First-principles data

According to DFT-r2SCAN, Al-substituting Mg at the [001] symmetric tilt Σ5 (310) grain boundary in CsCl-type IrAl (on the most open Al site of the GB, 1 solute/0.85 nm²) (remark: not checked against measurements) has a solute segregation energy, referenced to a substitutional site in bulk IrAl (negative values favour segregation) of 0.04 eV.
At the DFT-r2SCAN level, the Cu_Ir substitutional defect at the coincidence interface between IrAl(110) and O-terminated SiO2(0001) (α-quartz) (substituting on the most compressed Ir site, one solute atom per 1.27 nm², matched at 10:6 surface cells, rotated by 0°, SiO2 strained by 1.4% and -0.6%) (remark: not checked against measurements; an idealized interface, with no sites tried inside the SiO2; the partner has distorted; the host has moments that may be an artifact) shows a solute segregation energy, referenced to a substitutional site in bulk IrAl (negative values favour segregation) of -0.56 eV.